First-principles data

Crystal  Symmetry  System  Theory  Remark  Result
dissociation of gaseous RuO2(OH)2 into RuO2(OH) and OH  -  -  CCSD(T)//ωB97X-D3(BJ)  not checked against measurements; some of this molecule's thresholds have a large triples correction  0 K bond dissociation energy 2.84 eV
fluorinated (110)-oriented rutile SnO2 with a surface fluorine concentration of 9.3 atoms nm⁻²  -  reaction Sn(hfac)3* + F* → Sn vacancy + SnF(hfac)3(g) at a top Sn atom (originally bonded to 5 O and 1 F), 1.29 nm^2 surface supercell  HSE06-D3(BJ)//r2SCAN+rVV10  not checked against measurements; a state may be metastable; crowded by its periodic images; sensitive to the slab's thickness  desorption energy of the volatile etch product 2.98 eV
adsorbate-free Ge(100) with buckled Ge-Ge dimers in a p(2×2) arrangement  -  C atom (in C6H18HfN3; bonded to 3 H and N; one of 6 alike) of the adsorbed product of the step Hf(NMe2)4 → Hf(NMe2)3* + NMe2*, areal coverage of 0.78 per square nanometer  HSE06 ΔSCF on r2SCAN+rVV10 geometries  not checked against measurements; the product may have lower forms  C 1s ΔBE (ref.: C bound to 3 H and 1 N in gaseous Hf[N(CH3)2]4) -0.38 eV
Hf3As2  Pnma  structure optimized with r2SCAN, axes chosen so that a > c > b  r²SCAN  -  average carrier speed at the Fermi level 3.45 ×10⁵ m/s
clean Mo(110)  -  F atom (in F3W; bonded to W, and to Mo of the surface; one of 2 alike) of the adsorbed product of the step WF4* → WF3* + F* (earlier: WF6 dissociates at its bond to F, then the fragment gives F to the face), areal coverage of 0.89 per square nanometer  r2SCAN ΔSCF on r2SCAN+rVV10 geometries  not checked against measurements; the product may have lower forms  F 1s core-electron binding energy shift (ΔCEBE) relative to F bound to W in an isolated WF6 molecule once the adsorbate-free substrate's work function is added -4.28 eV; initial-state component of the F 1s binding energy shift with respect to F bound to W in gaseous WF6, vacuum-referenced by adding the adsorbate-free surface's work function -1.29 eV; electronic relaxation part of the work-function-corrected fluorine 1s XPS shift vs. F attached to W in WF6 vapour (Φ of the adsorbate-free surface added) -2.99 eV
freestanding polar orthorhombic (Pmn2_1) HfO2 (110) slab with 5 cation layers  -  indices based on a 3.4 × 5.1 × 3.8 Å unit cell, +3% in-plane biaxial strain, no adsorbates  r2SCAN+rVV10  not checked against measurements  average bond length in cation layer 1 from the surface (averaged over both surfaces) 2.093 angstrom; average bond length in cation layer 2 from the surface (averaged over both surfaces) 2.144 angstrom; average bond length in cation layer 3 from the surface (averaged over both surfaces) 2.147 angstrom
Br adatom on Si-terminated C54-TiSi2(111) with 8.8 preadsorbed Si atoms per nm²  -  cell cross-section 1.36 nm^2  rev-vdW-DF2  -  net charge of the adsorbed species by Bader analysis -0.61 e; Δφ on adsorption 0.06 eV; highest unscaled harmonic adsorbate frequency ω_max 191 cm-1
organosilicate glass (SiCOH) with one methyl group to three Si (modelled as Si30C10O55H30)  -  reaction Si-CH3 + H2O → Si-OH + CH4 of one molecule with one Si-CH3 bond, at one 1.83 Å bond picked as typical, with the attacked Si bonded to O at 1.61, O at 1.63, O at 1.65 and C at 1.83 Å, and the leaving C to 3 H and 1 Si at angles of 110°, 111° and 112° to the bond, with the molecule beside it, before it reacts  r2SCAN+rVV10  the glass is a bond-switching model  distance between the attacked Si and the leaving C 1.83 angstrom; d(Si–O) between the attacked atom and the O from the molecule 4.93 angstrom; d(O_molecule–H_transferred) 0.97 angstrom; d(C_leaving–H_transferred) 4.63 angstrom
the reaction Ir(cod)Cp(g) + 13 HCOOH(g) → Ir(s) + 26 CO(g) + 43/2 H2(g)  -  cod: 1,5-cyclooctadiene  optB88-vdW//rev-vdW-DF2  this method missed its lab check, putting depositions too far uphill  ΔE_elec of reaction 29.32 eV; free energy change of the reaction at 200 °C, 1 bar of each gas 1.28 eV; free energy change of the reaction at 300 °C, 1 bar of each gas -3.39 eV; free energy change of the reaction at 400 °C, 1 bar of each gas -8.10 eV
4H-silicon carbide  -  B_C–F_i complex, 4H polytype, charge +1, spin 1/2, on the quasi-cubic site of C, about Cs symmetry, nucleus: Si with 3 C at 1.84 to 1.87 Å and 1 B at 2.08 Å, 2.08 Å from the atom with the most spin  PBEsol on HSE06 geometries  the isotropic part lacks core polarization  ²⁹Si isotropic hf coupling (Axx + Ayy + Azz)/3 -32.7 MHz; axial component b of the ²⁹Si hyperfine tensor (A∥ = a + 2b) -22.8 MHz
aqueous cleavage of the Al-N bond of Al(OH)2(H2O)-NHAl(OH)2(H2O) (a cluster model of AlN) by H2O2 (keeping its O-O bond)  -  3 additional explicit water molecules, 1 M etchant, pathway in which the metal first binds the incoming group  DLPNO-CCSD(T)/CBS//B3LYP-D4 plus ωB97M-V/SMD solvation  this method missed its lab check; includes the metal's uptake of water; the metal may hold too few waters; forms with a further bridge, which can be much lower, were left out  product-complex free energy at 25 °C, referenced to the free reactants -17.2 kJ mol⁻¹
O* on Nb(110)  -  1.6 oxygen atoms per square nanometre, energetically most favourable site  rev-vdW-DF2  this method missed its lab check on pure metals  adsorption energy Ead of oxygen with μ_O = E(H2O) − E(H2) (gas-phase molecules, Ead < 0 exothermic) -2.49 eV
monolayer MoS2, after replacing 8.6 S per nm² by F  -  reaction S(surface) + HF(g) + 1/2 H2(g) → F(surface) + H2S(g), 1.40 nm² cell  HSE06//r2SCAN+rVV10  not checked against measurements; a rebuilt layer, which a real surface needn't reach  coverage-averaged reaction energy, 0 → this coverage 1.44 eV; average reaction energy from 5.7 per nm² to this coverage 0.99 eV
monoclinic zirconium dioxide  -  H_O center, 3-fold O site, q = +1, 1e20 cm⁻³ defects, no phonon-carrier scattering, isotropic average  HSE06 (partly with r2SCAN force constants) + T-matrix and Boltzmann transport  the same calculation in r2SCAN missed its lab check on dopants that give free carriers; the defect's scattering is probably a little low; the host's anharmonic force constants fit less well than usual  phononic thermal conductivity kph at 200 K 16.9 W/m·K; phononic thermal conductivity kph at 400 K 7.92 W/m·K; phononic thermal conductivity kph at 600 K 5.48 W/m·K
the gas-phase ion-pair formation e⁻ + Cu(acac)(N2) → Cu(acac)⁻ + N2⁺ + e⁻  -  acac: acetylacetonato  ωB97M-V//ωB97X-D3(BJ)  not checked against measurements  thermodynamic energy threshold E_thr at 0 K 16.30 eV
the aqueous cleavage of the Ge-N bond of Ge(OH)3-NHGe(OH)3 (a cluster model of the oxidised surface of a nitride of Ge) by HF2⁻  -  3 further explicit waters, etchant at 1 mol/L, associative path  ωB97M-V/SMD//B3LYP-D4  this method missed its lab check  gas-phase electronic energy component of the Gibbs free energy of activation at 25 °C 19.3 kJ mol⁻¹; continuum solvation contribution to the Gibbs energy of activation at 25 °C 12.0 kJ mol⁻¹; zero-point vibrational energy (ZPVE) contribution to the Gibbs energy of activation at 25 °C -4.3 kJ mol⁻¹; thermal contribution to the activation enthalpy (excluding zero-point energy) at 25 °C -0.8 kJ mol⁻¹; −TΔS contribution to ΔG‡ at 25 °C 1.5 kJ mol⁻¹
amorphous InGaZnO4 of low density (5.53 g/cm³)  -  In atom (neighbours O at 2.04, 2.09, 2.29 and 2.44 Å; H at 1.72 Å; nearest metal Zn at 3.12 Å; 1.72 Å from the defect) at an O vacancy holding two H (charge 0; as two H on metals; the missing O was bonded to 2 In and 1 Zn; nearest metals In at 2.0 Å, Zn at 2.1 Å, In at 2.1 Å, Zn at 3.6 Å and Zn at 3.6 Å)  HSE06 ΔSCF on r2SCAN geometries  not checked against measurements; a learned potential made the glass  ΔBE(In 3d) relative to the In mean in the defect-free film -0.24 eV
Cu  Fm-3m  step along [1-10] on the (110) surface, unreconstructed, one layer high  LDA on rescaled PBEsol geometries  not checked against measurements; not converged with the slab's thickness or the k-mesh; not resolved from the numerical error  A in the step energy per length β(w) = β0 + A/w² (w = terrace width) 110 meV Å
amorphous multicomponent oxide with In, Ga and Zn cations in a mole ratio of 4:1:1  -  H atom (neighbours In at 1.89 Å (which has 5 O), Zn at 2.01 Å (4 O), In at 2.04 Å (5 O); nearest O at 2.52 and 2.55 Å) at interstitial H (charge -1; as H on metal; nearest metals In at 1.9 Å, Zn at 2.0 Å, In at 2.0 Å, Ga at 3.2 Å and In at 3.5 Å)  HSE06 on r2SCAN geometries  such values missed their lab check, which had only other elements; a learned potential made the glass; usually not the lowest form at this charge  NQCC C_Q for ²H 0.028 MHz; EFG tensor asymmetry 0.87
elementary step CH3N(CH2)CH2CHN(CH3)CH3* → CH3N(CH2)CH2CHN(CH2)CH3* + H* at the Co/Si-terminated (100) surface of CoSi  -  -  optB88-vdW//rev-vdW-DF2  the same calculation in rev-vdW-DF2 missed its lab check  reaction barrier measured from the adsorbed reactant 0.85 eV
clean Rh(111)  -  C atom (bonded to O and Co, and to Rh of the surface; one of 2 alike) of intact adsorbed dicobalt hexacarbonyl tert-butylacetylene, areal coverage of 1.01 per square nanometer  RPBE ΔSCF on r2SCAN+rVV10 geometries  not checked against measurements; at best metastable, as a reacted form is lower  core-level C 1s binding-energy shift (relative to C bonded to O and Co in gaseous CCTBA, after adding the adsorbate-free surface's work function) -2.40 eV
reaction Mo((CH3)3CN)2(N(CH3)2)2(g) + 4 SiH3Cl(g) → MoSi2(s) + 2 CH3C(CH2)CH3(g) + 2 CH3NCH2(g) + 2 SiCl2(g) + 8 H2(g) + N2(g)  -  -  RPBE//rev-vdW-DF2  this method missed its lab check, putting depositions too far uphill  ΔE_elec of reaction 3.78 eV; free energy change of the reaction at 200 °C, 1 bar of each gas -3.61 eV; free energy change of the reaction at 300 °C, 1 bar of each gas -4.93 eV; free energy change of the reaction at 400 °C, 1 bar of each gas -6.27 eV
the reactant complex of the gas-phase addition MoOCl3 + CH3OH → Mo(CH3O)(OH)Cl3  -  doublet  PBE0-D3(BJ)//ωB97X-D3(BJ)  not checked against measurements  ΔH_298 with respect to the isolated reactants -94.6 kJ mol⁻¹
SiH2(CH2)(CH3) + H2O abstraction channel of the gas-phase SiH2(CH3)2 + OH reaction  -  -  ωB97X-D3(BJ)  -  reaction entropy change ΔS at 298 K and a pressure of 1 bar 26.5 J/(mol K); zero-point energy correction to the reaction enthalpy -3.0 kJ mol⁻¹
zinc(II) oxide (ZnO)  -  Sb_Zn center, defects of charge +1 at 1 × 10²⁰ cm⁻³, no scattering by free electrons or holes  HSE06 (partly with r2SCAN force constants) + T-matrix and Boltzmann transport  the same calculation in r2SCAN missed its lab check on dopants that give free carriers; the longest shear waves are probably too slow  average defect scattering rate of 0.5 THz phonons from mass contrast alone 0.0083 ns⁻¹; average defect scattering rate of 1 THz phonons from mass contrast alone 0.14 ns⁻¹
Bi + O⁻ dissociation channel of gas-phase BiO⁻  -  -  ωB97M-V//ωB97X-D3(BJ)  not checked against measurements  energy of dissociation at 0 K 3.33 eV
OH-terminated amorphous SiO2 (4.1 OH nm⁻²)  -  reaction [C2H3O2]* + HfCp(OMe)3 → OMe* + [C2H3O2]Hf(C5H5)(OMe)2 (HfCp(OMe)3 = (cyclopentadienyl)trimethoxohafnium) at a full inhibitor layer of acetic acid (bound by AcOH + OH* → C2H3O2* + H2O; 3.4 per nm²), less one molecule per cell,, simulation cell cross-section 1.45 nm²  HSE06-D3(BJ)//r2SCAN+rVV10  not checked against measurements; one patch of a glass that a learned potential made; the slab has a lower form  transition-state level, with the zero of energy at the separated reactants 0.04 eV; Ea from the adsorbed state 1.08 eV; ΔE, separated reactants → adsorbed products -0.80 eV; energy of the separated products relative to the separated reactants -0.31 eV
ligand dissociation Ni(CH3N(CH3)CH2C(CH3)O)* → Ni* + CH3N(CH3)CH2C(CH3)O* on the mixed Al/Ni-terminated (110) face of NiAl  -  -  rev-vdW-DF2  -  length of the breaking Ni-C bond in the transition state 2.66 angstrom; magnitude of the imaginary frequency at the transition state in the rigid-slab approximation 70 cm-1; net Bader charge of the adsorbate at the transition state -1.57 e; ΔZPE‡ (forward) -0.03 eV
cadmium telluride (CdTe)  F-43m  cleavage along the (110) plane, cleavage across an interplanar gap of 2.32 Å, exposing Cd and Te atoms on each side  r²SCAN  -  decohesion stress at 1.4 Å opening without atomic relaxation 3.83 GPa; decohesion stress at 1.9 Å opening without atomic relaxation 2.08 GPa; decohesion stress at 2.6 Å opening without atomic relaxation 0.77 GPa; decohesion stress at 3.6 Å opening without atomic relaxation 0.20 GPa
clean Ru(0001)  -  Mo atom (in ClMoO; bonded to O and Cl, and to 2 Ru of the surface) of reacted MoOCl4 (split into ClMoO (on Ru) and 3 × Cl (on Ru)), areal coverage of 0.99 per square nanometer  r2SCAN+rVV10  other products may be lower  molybdenum–oxygen bond length 1.78 angstrom; molybdenum–chlorine bond length 2.28 angstrom; d_min(Mo_ads–Ru_surf) 2.30 angstrom; distance from Mo to the farthest surface Ru atom bonded to it 2.50 angstrom; z coordinate relative to the highest non-hydrogen atom of the slab without adsorbate 1.9 angstrom
Al atom adsorbed on the mixed Al–Ru termination of Os2Al3-type Ru2Al3(103)  -  unreconstructed surface, lowest-energy termination  RPBE  not checked against measurements; uses lower magnetic states in which it wasn't relaxed  effective energy of formation at 300 °C with respect to the bulk stoichiometric crystal 0.35 eV
polar Pca2₁ phase of ZrO2 with 9.38 cat.% Mn and compensating vacancies on 4.69% of O sites  -  zero stress, single Zr29Mn3O61 SQS, homogeneous polarization switching via the tetragonal phase  r2SCAN+rVV10  this method missed its lab check; a more distorted form of the stress-free polar phase is lower; probably an upper bound; an electronic state is unsure; the tetragonal structure is no minimum here, so the path may pass by others; real films switch at far lower fields  intrinsic Ec from the steepest slope of the path (forward) 5.0 MV/cm; intrinsic coercive field for backward switching, from the steepest slope of the energy path 4.0 MV/cm